Computed values

half-Heusler PbNiTi (F4̄3m), temperature: 300 by DFT-r2SCAN -> lattice thermal conductivity κL in the c direction at 300 K from the phonon BTE with the r2SCAN functional 18.76 W/(m K)
Bi₂Au₃La₃Sb₂ (I2₁3), temperature: 300 by DFT-r2SCAN -> lattice thermal conductivity κL in the c direction at 300 K from the phonon BTE with the r2SCAN functional 1.42 W/(m K)
PbSc2Te4 (Pnma), temperature: 300 by DFT-r2SCAN -> lattice thermal conductivity κL in the c direction at 300 K from the phonon BTE with the r2SCAN functional 0.35 W/(m K)
TiYSbO₆ (P312), temperature: 300 by DFT-r2SCAN -> lattice thermal conductivity κL in the c direction at 300 K from the phonon BTE with the r2SCAN functional 7.44 W/(m K)
PtSnS4 (R-3m), temperature: 300 by r2SCAN+rVV10 -> lattice thermal conductivity κL in the c direction at 300 K from the phonon BTE with the r2SCAN functional 1.50 W/(m K)
ZnSr₂As₂ (Ibam), temperature: 300 by r2SCAN+rVV10 -> lattice thermal conductivity κL in the c direction at 300 K from the phonon BTE with the r2SCAN functional 2.49 W/(m K)
PdB₅P₇O₂₆ (P2), temperature: 300 by DFT-r2SCAN -> lattice thermal conductivity κL in the c direction at 300 K from the phonon BTE with the r2SCAN functional 17.26 W/(m K)
tellurobismuthite (Bi₂Te₃), temperature: 300 by r2SCAN+rVV10 -> lattice thermal conductivity κL in the c direction at 300 K from the phonon BTE with the r2SCAN functional 0.75 W/(m K); vs observed: thermal conductivity = 1.29 W/(m K) (single crystal, along c)
AlSiSe (R3̄m), temperature: 300 by r2SCAN+rVV10 -> lattice thermal conductivity κL in the c direction at 300 K from the phonon BTE with the r2SCAN functional 2.32 W/(m K)
Al₃GaO₆ (R3), temperature: 300, grain: 20 by DFT-r2SCAN -> lattice thermal conductivity κL in the c direction at 300 K from the phonon BTE with the r2SCAN functional 19.59 W/(m K)
Sr3Au2Al2O5 (I213), temperature: 300 by DFT-r2SCAN -> lattice thermal conductivity κL in the c direction at 300 K from the phonon BTE with the r2SCAN functional 0.79 W/(m K)
AlSi₂ON₃ (P6₃/m), temperature: 300, grain: 20 by DFT-r2SCAN -> lattice thermal conductivity κL in the c direction at 300 K from the phonon BTE with the r2SCAN functional 144.62 W/(m K)
KVMo2Se6 (P-62m), temperature: 300 by DFT-r2SCAN -> lattice thermal conductivity κL in the c direction at 300 K from the phonon BTE with the r2SCAN functional 0.58 W/(m K)
BiSnCs (Imm2), temperature: 300 by DFT-r2SCAN -> lattice thermal conductivity κL in the c direction at 300 K from the phonon BTE with the r2SCAN functional 0.25 W/(m K)
Cu2SiTe3 (Cc), temperature: 300 by DFT-r2SCAN -> lattice thermal conductivity κL in the c direction at 300 K from the phonon BTE with the r2SCAN functional 6.35 W/(m K)
Mg₂CaN₂ (P3̄m1), temperature: 300 by DFT-r2SCAN -> lattice thermal conductivity κL in the c direction at 300 K from the phonon BTE with the r2SCAN functional 13.25 W/(m K)